fluorite-type Ga2Pt by r2SCAN meta-GGA -> density 10.63 g/cm³, energy above competing phases -44 meV/atom, cohesive energy 4.42 eV/atom, states at Fermi level 0.36 per eV per atom
Al5Cu6 [No. 8] by r2SCAN meta-GGA -> volume 13.1 Å³/atom
ordered In0.5Al0.5N [No. 33], (320) surface by r2SCAN meta-GGA -> surface energy 1.93 J/m2
ordered GeSe0.5S0.5 [No. 26] by a photovoltaic cell's simulation (drift-diffusion, with HSE06's gap and AMSET on r²SCAN's bands) -> fill factor in sunlight 76 %, open-circuit voltage in sunlight 0.77 V